Task: estimate the r2SCAN with spin–orbit coupling + Boltzmann transport with a constant mean free path result for stannite Cu2HgSnTe4 (crystal structure from r2SCAN) (remark: the same calculation in r2SCAN missed its lab check; without dispersion, so weakly bound layers or chains may lie too far apart; its Fermi surface is small, so slight doping could change this greatly; it has a gap, or nearly one, in some functional, so may be no metal).
Answer: ordinary Hall effect (OHE) coefficient in a weak a-axis magnetic field at 295 K (negative for electrons) -111 ×10⁻¹⁰ m³/C, low-field ordinary R_H (295 K, H ∥ c) -222 ×10⁻¹⁰ m³/C and directional mean of the ordinary Hall coefficient for ω_cτ ≪ 1 at 295 K (R_H < 0 for electrons) -148 ×10⁻¹⁰ m³/C